{"compound": "Ga on As's site near the interface of Al2O3 on cation-terminated In0.5Ga0.5As(001)", "system": "8.0 Å into the In0.5Ga0.5As from interface 1, the upper cation-terminated (001) face of In0.5Ga0.5As against Al2O3, at a site bonded to 2 Ga + 2 In", "method": "HSE06", "remark": "one site in one model; one charge is only metastable; this method missed its lab check", "vertical trap level above E_V of In0.5Ga0.5As, charge state -1 → -2 [eV]": 1.03, "E(q = -2, geometry of q = -1) − E(q = -2, relaxed geometry) [eV]": 0.25, "vertical trap level above E_V of In0.5Ga0.5As, charge state -2 → -1 [eV]": 0.55, "E(q = -1, geometry of q = -2) − E(q = -1, relaxed geometry) [eV]": 0.23, "mass-weighted distortion ΔQ (-1/-2) [amu^½ Å]": 3.9}